DFT results

formula & space group & case & theory & avg. 1NN radial relaxation around the defect (+ outward, − inward) [angstrom] & largest displacement of a host atom [angstrom] \\
\hline
ZrTa4C5 & I4/m & neutral C vacancy (next to 4 Ta and 2 Zr), 30-atom cell & PBEsol & 0.074 & 0.123 \\
PbSi5C6 & P3m1 & neutral Si-on-C antisite (site 2 of 6), 36-atom cell & PBEsol & 0.272 & 0.287 \\
ordered Ba₀.₅Ca₀.₅TiO₃ & Amm2 & neutral Ti vacancy (V_Ti), supercell of 30 atoms & r2SCAN & -0.131 & 1.427 \\
Mg₃CdZn₂O₆ & Cm & neutral Mg-on-Zn antisite defect (Mg_Zn) (site 2 of 2), supercell of 36 atoms & PBE & -0.021 & 0.031 \\